We ran DFT (r2SCAN) on CaNi2O4 (space group Pnma) and found that its atomic volume is 9.7 Å³/atom.